hexagonal lanthanum(III) oxide in P3̄m1, Al_{La} defect, overall spin moment 1 μB when the defect charge is +1, 0 μB when it is 0
functional: HISS
remark: the host itself traps this carrier about as well; this method missed its lab check
(0/+) level relative to the valence band maximum: 1.26 eV
(0/+) level's depth below the conduction band minimum: 4.63 eV

Ni_i in amorphous SiO₂, averaged over cells with only the lowest-energy site of each counted
functional: r²SCAN
remark: not checked against measurements; a learned potential made the glass
(+/2+) level relative to the valence band maximum: 1.50 eV
(0/+) level relative to the valence band maximum: 3.90 eV
(-/0) level relative to the valence band maximum: 4.63 eV

interstitial Cu impurity in hydrogenated silicon carbonitride dielectric (amorphous SiCN:H, [H] = 21 at.%), averaged over cells with only the lowest-energy site of each counted
functional: DD-PBE0 on r2SCAN geometries
remark: not checked against measurements; the glass is a bond-switching model; the guest binds to a flaw of the glass in some cells; an electronic state is unsure
(+/2+) level relative to the valence band maximum: 0.08 eV

cubic SrTiO3 in Pm-3m, Si on O's site
functional: r2SCAN with HSE06 band edges
remark: the perfect host is probably unstable at 0 K; a charge may not be stable; an unsure finite-size correction; the host's gap is unsure
(4+/6+) level relative to the valence band maximum: 3.05 eV
(4+/6+) level's depth below the conduction band minimum: 0.28 eV

monoclinic hafnium dioxide in P2₁/c, Ba_{Hf} defect, overall spin moment 1 μB when the defect charge is +1, 0 μB when it is 0
functional: r²SCAN
remark: this method missed its lab check
(0/+) level relative to the valence band maximum: 0.14 eV
(0/+) level's depth below the conduction band minimum: 4.44 eV

quartz (silicon dioxide) in P3₂21, Pt_{Si} defect, overall spin moment 1 μB when the defect charge is -3, 0 μB when it is -4
functional: HISS
remark: one charge is never the lowest (negative U); an unsure charge correction; this method missed its lab check
(4-/3-) level relative to the valence band maximum: 7.97 eV
(4-/3-) level's depth below the conduction band minimum: 1.00 eV

Si₂ON₂ (disilicon dinitride oxide) in Cmc2₁, Pb_{Si} defect
functional: DD-RSH-CAM
remark: spin-orbit coupling matters here, and is left out; the host's gap may be too wide
(+/4+) level relative to the valence band maximum: 0.38 eV
(+/4+) level's depth below the conduction band minimum: 7.73 eV
(0/+) level relative to the valence band maximum: 0.87 eV
(0/+) level's depth below the conduction band minimum: 7.24 eV
(2-/0) level relative to the valence band maximum: 4.93 eV
(2-/0) level's depth below the conduction band minimum: 3.18 eV

alpha-Si3N4 in P31c, Rh on Si's site, on the 6c site with 4 N neighbours at a mean 1.74 Å
functional: G0W0 from r2SCAN + r2SCAN relaxation energies
remark: less sure for a partly filled d or f shell; an unsure finite-size correction; the carriers may be the host's own; a charge may not be stable; the host's gap may be too narrow; not converged with the cell's size; not checked against measurements
(5-/4-) level relative to the valence band maximum: 6.17 eV

diamond cubic Si in Fd-3m, Fe on Si's site, net spin 3 μB at charge +1 and 4 μB at charge 0
functional: r²SCAN
remark: the spin is unsure; this method missed its lab check
(0/+) level relative to the valence band maximum: 0.06 eV
(0/+) level's depth below the conduction band minimum: 0.71 eV
measured: Si (Fd-3m): defect level above the valence band 0.4 eV (for Fe, donor, heat-treatment centre attributed mostly to Fe), defect level below the conduction band 0.7 eV (for Fe, donor)

4H-carborundum, V_{Si}-F_{C} pair, most stable configuration of each charge state
functional: HSE06
remark: its two charges lie on unlike sites or axes; not checked against measurements
(0/+) level relative to the valence band maximum: 1.74 eV
d(ET − EV)/dp, +1/0 level: 3 meV/GPa
pressure coefficient of the energy separation from the (+1/0) level up to the CBM: -1 meV/GPa

interstitial sulfur atom inside an isolated WS₂ monolayer (2H polytype) with both in-plane lattice constants reduced by 2%
functional: r2SCAN+rVV10
remark: the same atoms are lower as another defect; such values missed their lab check
(+/2+) level relative to the valence band maximum: -0.44 eV
(+/2+) level's depth below the conduction band minimum: 2.54 eV
absolute (+2/+1) transition level (vacuum level = 0): -6.30 eV
(0/+) level relative to the valence band maximum: 0.41 eV
(0/+) level's depth below the conduction band minimum: 1.70 eV
absolute (+1/0) transition level (vacuum level = 0): -5.46 eV

β-gallia in C2/m, Si_{Ga}-C_{O} pair, most stable configuration of each charge state
functional: HSE06
remark: the pair may not be bound; not checked against measurements
(0/+) level relative to the valence band maximum: 3.02 eV
d(ET − EV)/dp, +1/0 level: -2 meV/GPa
pressure coefficient of the energy separation from the (+1/0) level up to the CBM: 48 meV/GPa

wurtzite aluminium nitride, V_{Al}-Be_{Al} pair, overall spin moment 0 μB when the defect charge is 0, 1 μB when it is -1
functional: HSE06
remark: the spin is unsure; may be a broken-symmetry spin state
(-/0) level relative to the valence band maximum: 1.53 eV
(-/0) level's depth below the conduction band minimum: 4.06 eV

monoclinic ZrO2 in P21/c, interstitial W
functional: r2SCAN with HSE06 band edges
remark: a lower state may be missing; spin-orbit coupling matters here, and is left out; less sure for a partly filled d or f shell; the host's gap may be too narrow
(2+/3+) level relative to the valence band maximum: 3.13 eV
(2+/3+) level's depth below the conduction band minimum: 2.08 eV
(+/2+) level relative to the valence band maximum: 3.62 eV
(+/2+) level's depth below the conduction band minimum: 1.59 eV
(0/+) level relative to the valence band maximum: 4.14 eV
(0/+) level's depth below the conduction band minimum: 1.07 eV

Nb on Mo's site beside a vacancy of S in free-standing monolayer 2H-MoS2
functional: r2SCAN+rVV10
remark: such values missed their lab check
(0/+) level relative to the valence band maximum: -0.27 eV
(0/+) level's depth below the conduction band minimum: 2.04 eV
absolute (+1/0) transition level (vacuum level = 0): -6.43 eV
(-/0) level relative to the valence band maximum: 0.66 eV
(-/0) level's depth below the conduction band minimum: 1.11 eV
absolute (0/-1) transition level (vacuum level = 0): -5.50 eV

C in Fd-3m, Ni on C's site, net spin 2 μB at charge 0 and 3 μB at charge -1
functional: r²SCAN
remark: the spin is unsure; this method missed its lab check
(-/0) level relative to the valence band maximum: 2.25 eV
(-/0) level's depth below the conduction band minimum: 2.11 eV
measured: C (diamond, Fd-3m): defect level above the valence band 3 eV (for Ni, substitutional Ni, 0/- transition (acceptor), photo-EPR)